1. CdMg3ZnS2Te3 (Cm): PBEsol (remark: doubtful) mean clamped-ion dielectric constant 6.224, orientationally averaged refractive index in the long-wavelength limit 2.495
2. body-centered tetragonal zinc oxide: r2SCAN (remark: doubtful) mean clamped-ion dielectric constant 4.202, lattice thermal conductivity at 300 K, averaged over x, y and z 26.38 W/(m K), lattice thermal conductivity perpendicular to the c axis at 300 K 24.72 W/(m K), lattice thermal conductivity in the c direction at 300 K 29.70 W/(m K), lattice thermal conductivity (κxx + κyy + κzz)/3 at 300 K with one isotope per element 28.21 W/(m K), orientationally averaged refractive index in the long-wavelength limit 2.050; vs experimental value: ZnO (P63mc): thermal conductivity 0.6 W/(cm K), thermal conductivity 54 W/(m K) (single crystal, along c, 300 K), refractive index 2.029 (at 589 nm); ZnO (wurtzite, P63mc): electronic permittivity 3.75, thermal conductivity 60 W/(m K) (in the basal plane)
3. ZnCd3Te4 (#156): r²SCAN+D3(BJ)-ATM (remark: doubtful) mean clamped-ion dielectric constant 7.419, orientationally averaged refractive index in the long-wavelength limit 2.724
4. Mg4SeTe3 (I-42m), +1.6% biaxial strain in the (001) plane: r²SCAN+D4 mean clamped-ion dielectric constant 4.831, orientationally averaged refractive index in the long-wavelength limit 2.198, birefringence Δn (ne − no) -0.009